{"compound": "Si(100)-(2×1) with mixed OH/H termination, one OH and one H on every dimer, all OH on a common side of the row", "system": "etch step (*Si)2(*SiH)Si(OH) + HF(g) + HF(g) → (*Si)2SiF(OH) + *SiH2 + HF(g) (HF breaking the Si-Si dimer bond, with a second HF as the proton's relay), surface area of 1.18 nm² per cell", "method": "transition-state theory on ωB97M-V//r2SCAN+rVV10 with a CCSD(T) cluster correction", "remark": "r2SCAN+rVV10 missed its lab check on barriers; a higher saddle may lie on the way; the surface is metastable, as it has a lower form", "log10 of the kinetic constant in s⁻¹ for the adsorbed molecule passing over the barrier at 25 °C": -22.2, "log10 of the kinetic constant in s⁻¹ for the adsorbed molecule passing over the barrier at 250 °C": -6.8, "log10 of the kinetic constant in s⁻¹ for the adsorbed molecule passing over the barrier at 600 °C": 1.5}
{"compound": "β-Si3N4(0001) slab with 6.0 NH2 and 6.0 NH surface sites per nm²", "system": "reaction N-H* + TiCp(NMe2)3 → N-Ti(C5H5)(NMe2)2* + HNMe2 (first ligand exchange), in-plane supercell area of 1.50 nm²", "method": "transition-state theory on HSE06-D3(BJ)//r2SCAN+rVV10", "remark": "r2SCAN+rVV10 missed its lab check on barriers", "base-10 log of the elementary-step rate constant, in s⁻¹, from the adsorbed initial state at 100 °C": -8.3, "base-10 log of the elementary-step rate constant, in s⁻¹, from the adsorbed initial state at 200 °C": -4.1, "base-10 log of the elementary-step rate constant, in s⁻¹, from the adsorbed initial state at 300 °C": -1.3, "base-10 log of the elementary-step rate constant, in s⁻¹, from the adsorbed initial state at 400 °C": 0.7}
{"compound": "bare Ge(100), with buckled dimers (p(2×2))", "system": "reaction H2O → OH* + H* (dissociative adsorption), 1.28 nm² cell", "method": "transition-state theory on HSE06-D3(BJ)//r2SCAN+rVV10", "remark": "r2SCAN+rVV10 missed its lab check on barriers", "log10[k(300 °C)/s⁻¹], starting from the adsorbed state": 4.9, "log10[k(400 °C)/s⁻¹], starting from the adsorbed state": 5.9}
{"compound": "(101) surface of α-cristobalite SiO2 with 4.9 Q³ silanols per nm²", "system": "reaction O-W(NtBu)2(NMe2)* + H2S → O-W(NtBu)2(SH)* + HNMe2 (co-reactant's ligand exchange; following O-H* + W(NtBu)2(NMe2)2 → O-W(NtBu)2(NMe2)* + HNMe2; the grafted W is bonded to one O of the surface), in-plane supercell area of 1.63 nm²", "method": "transition-state theory on r2SCAN+rVV10", "remark": "this method missed its lab check on barriers; a lower path may exist", "base-10 log of the elementary-step rate constant, in s⁻¹, from the adsorbed initial state at 300 °C": 4.1, "base-10 log of the elementary-step rate constant, in s⁻¹, from the adsorbed initial state at 400 °C": 5.3}